DFT results

Crystal & Symmetry & Method & Energy above the convex hull [meV per atom] & Atomisation energy per atom [eV per atom] & Mass density [g/cm³] \\
\hline
C18H14N2S4 & P21/c, No. 14 & r²SCAN+rVV10 & 225 & 5.03 & 1.55 \\